1. AlVSe4 in P2/m, 2D sheet, 1-layer: PBE+D3(BJ) energy of cleavage 0.5 J/m2
2. NiClI in R3m, 2D sheet, 1-layer: LDA energy of cleavage 0.2 J/m2
3. HfSeTe in P3m1, sheet, 2 layers: GGA-PBE (remark: doubtful: it includes the strain energy of another functional's geometry) energy of cleavage -0.1 J/m2
4. CdGeI6 in P312, 2D sheet, 1-layer: PBE+D3(BJ) energy of cleavage 0.2 J/m2